{"compound": "BaPd2InGa", "space_group": "P4/nmm, #129", "method": "DFT-r2SCAN", "Ba-site Vzz [×10²¹ V/m²]": 1.25, "(Vxx − Vyy)/Vzz at the Ba site": 0.00, "magnitude of the Ba quadrupole coupling constant [MHz]": 7.13, "highest NQR transition frequency for Ba [MHz]": 3.57, "In-site Vzz [×10²¹ V/m²]": -2.34, "(Vxx − Vyy)/Vzz at the In site": 0.00}
{"compound": "Mg8Ga2Si", "space_group": "C2/m, #12", "method": "DFT-r2SCAN", "Ga-site Vzz [×10²¹ V/m²]": 3.00, "(Vxx − Vyy)/Vzz at the Ga site": 0.82, "magnitude of the Ga quadrupole coupling constant [MHz]": 12.4, "highest NQR transition frequency for Ga [MHz]": 6.86, "Si-site Vzz [×10²¹ V/m²]": 1.38, "(Vxx − Vyy)/Vzz at the Si site": 0.20}
{"compound": "TlCu2MnS4", "space_group": "I-42m, #121", "method": "DFT-r2SCAN", "Mn-site Vzz [×10²¹ V/m²]": -1.43, "(Vxx − Vyy)/Vzz at the Mn site": 0.00, "magnitude of the Mn quadrupole coupling constant [MHz]": 11.4, "highest NQR transition frequency for Mn [MHz]": 3.43, "S-site Vzz [×10²¹ V/m²]": 7.27, "(Vxx − Vyy)/Vzz at the S site": 0.04}
{"compound": "Hf6WZn5", "space_group": "Cmmm, #65", "method": "DFT-r2SCAN", "W-site Vzz [×10²¹ V/m²]": 4.49, "(Vxx − Vyy)/Vzz at the W site": 0.73}
{"compound": "Li2ThSb2", "space_group": "P-3m1, #164", "method": "r²SCAN+rVV10", "Li-site Vzz [×10²¹ V/m²]": 0.00, "Th-site Vzz [×10²¹ V/m²]": 1.23, "(Vxx − Vyy)/Vzz at the Th site": 0.00, "magnitude of the Th quadrupole coupling constant [MHz]": 92.8, "highest NQR transition frequency for Th [MHz]": 27.8, "Sb-site Vzz [×10²¹ V/m²]": 1.17}
{"compound": "Ti9Zn2Al", "space_group": "P4/mmm, #123", "method": "DFT-r2SCAN", "Zn-site Vzz [×10²¹ V/m²]": 0.01, "Al-site Vzz [×10²¹ V/m²]": -0.20, "(Vxx − Vyy)/Vzz at the Al site": 0.00, "magnitude of the Al quadrupole coupling constant [MHz]": 0.692, "highest NQR transition frequency for Al [MHz]": 0.208}
{"compound": "BaIrAgIn2", "space_group": "P4/mmm, #123", "method": "DFT-r2SCAN", "In-site Vzz [×10²¹ V/m²]": -37.9, "(Vxx − Vyy)/Vzz at the In site": 0.14, "magnitude of the In quadrupole coupling constant [MHz]": 708, "highest NQR transition frequency for In [MHz]": 118}
{"compound": "CrGa4", "space_group": "Im-3m, #229", "method": "DFT-r2SCAN", "Cr-site Vzz [×10²¹ V/m²]": 0.00, "Ga-site Vzz [×10²¹ V/m²]": -19.4, "(Vxx − Vyy)/Vzz at the Ga site": 0.00, "magnitude of the Ga quadrupole coupling constant [MHz]": 80.1, "highest NQR transition frequency for Ga [MHz]": 40.1}
{"compound": "BaSe2", "space_group": "I41/amd, #141", "method": "r²SCAN+rVV10", "Ba-site Vzz [×10²¹ V/m²]": 5.61, "(Vxx − Vyy)/Vzz at the Ba site": 0.00, "magnitude of the Ba quadrupole coupling constant [MHz]": 32.0, "highest NQR transition frequency for Ba [MHz]": 16.0, "Se-site Vzz [×10²¹ V/m²]": 56.4, "(Vxx − Vyy)/Vzz at the Se site": 0.01}
{"compound": "RuOBrCl", "space_group": "Imm2", "method": "r²SCAN+rVV10", "Cl-site Vzz [×10²¹ V/m²]": -19.1, "(Vxx − Vyy)/Vzz at the Cl site": 0.39, "magnitude of the Cl quadrupole coupling constant [MHz]": 37.7, "highest NQR transition frequency for Cl [MHz]": 19.3}
{"compound": "BaSm2PtO5", "space_group": "P4/mbm, #127", "method": "DFT-r2SCAN", "Ba-site Vzz [×10²¹ V/m²]": -5.69, "(Vxx − Vyy)/Vzz at the Ba site": 0.00, "magnitude of the Ba quadrupole coupling constant [MHz]": 32.5, "highest NQR transition frequency for Ba [MHz]": 16.2}
{"compound": "Na2Ag2ThS4", "space_group": "C2/m, #12", "method": "DFT-r2SCAN", "Th-site Vzz [×10²¹ V/m²]": 18.1, "(Vxx − Vyy)/Vzz at the Th site": 0.12, "magnitude of the Th quadrupole coupling constant [MHz]": 1362, "highest NQR transition frequency for Th [MHz]": 408}
{"compound": "CdZn2Se3", "space_group": "Cc, #9", "method": "r²SCAN+rVV10", "Cd-site Vzz [×10²¹ V/m²]": 1.20, "(Vxx − Vyy)/Vzz at the Cd site": 0.49}
{"compound": "Ag8Zn", "space_group": "I4/mmm, #139", "method": "DFT-r2SCAN", "Zn-site Vzz [×10²¹ V/m²]": -0.03}
{"compound": "SrMgCu2Ge2", "space_group": "P-3m1, #164", "method": "DFT-r2SCAN", "Ge-site Vzz [×10²¹ V/m²]": 7.97, "(Vxx − Vyy)/Vzz at the Ge site": 0.00, "magnitude of the Ge quadrupole coupling constant [MHz]": 37.7, "highest NQR transition frequency for Ge [MHz]": 6.29}
{"compound": "Rb3Tl2InCl6", "space_group": "C2/m, #12", "method": "r²SCAN+rVV10", "Tl-site Vzz [×10²¹ V/m²]": 0.76, "(Vxx − Vyy)/Vzz at the Tl site": 0.03, "In-site Vzz [×10²¹ V/m²]": 0.28, "(Vxx − Vyy)/Vzz at the In site": 0.07, "magnitude of the In quadrupole coupling constant [MHz]": 5.26, "highest NQR transition frequency for In [MHz]": 0.876}